DFT results

We ran DFT (r2SCAN) on La₂Pt₃AuGe₄ (#115) (remark: metallic, and in good metals electrons carry most of the heat) and found that its bulk-to-shear modulus ratio is 2.90, its longitudinal wave velocity is 4.08 km s⁻¹, its shear-wave speed c_s is 1.98 km s⁻¹, its mean sound velocity v_m is 2.23 km s⁻¹, its T_Debye is 245 K and its κ_min is 0.61 W/(m·K).